First-principles data

Crystal & Space group & Case & Functional & Remark & Result \\
\hline
Sc4Ga4Ti7GeNb4Sb4O48 & #8 & gap: HSE06, wavelength: 193, period: 100, width: 30, height: 150 & an index that was given by hand & with an index that was given by hand & WGP transmittance at 193 nm 28 %; n (film, λ = 193 nm) 2.21; thin-film extinction coefficient (k) at λ = 193 nm 1.17 \\
Sr4Mg8In3Ga3Al2N16 & #6 & - & Meep, on r²SCAN with the gap of HSE06 & - & WGP transmittance at 193 nm 28 % \\
Ca7Pd3O12 & #5 & gap: HSE06, wavelength: 193, period: 100, width: 30, height: 150 & an index that was given by hand & with an index that was given by hand & WGP transmittance at 193 nm 28 %; n (film, λ = 193 nm) 2.21; thin-film extinction coefficient (k) at λ = 193 nm 1.16 \\
Cs4PrDy2BiSeS7 & Cm & - & Meep, on r²SCAN with the gap of HSE06 & - & WGP transmittance at 193 nm 28 % \\